DFT results

r2SCAN+rVV10 predicts that the (102) surface of MgHgCd2Se4 [I-42m] has a specific surface energy of 0.47 J/m2.
r²SCAN gives the (101) surface of LaAgSb2 [P4/nmm] a specific surface energy of 0.82 J/m2.
r²SCAN gives AuPd (001) [I41/amd] a specific surface energy of 1.48 J/m2.
r²SCAN predicts that Hf3Si2 (221) [P4/mbm] has a specific surface energy of 2.24 J/m2.
r2SCAN+rVV10 gives the (001) surface of AgSn2Sb3 [Cc] a specific surface energy of 0.54 J/m2.
r²SCAN gives the (010) surface of Zn2SnSiN4 [Pmn21] a specific surface energy of 1.21 J/m2.
r²SCAN predicts that the (110) surface of L12 La3In [Pm-3m] has a specific surface energy of 0.96 J/m2.
r²SCAN predicts that the (001) surface of Rh2PtSn4 [C2/m] has a specific surface energy of 1.02 J/m2.